Computed values

bixbyite indium oxide (Ia-3, no. 206), phosphorus in an interstitial position (P_i), net charge +5 e / DFT-HSE06 / distance from P to O (the nearest O) 1.53 Å / distance from P to O (the 2nd to 4th nearest O) 1.54 Å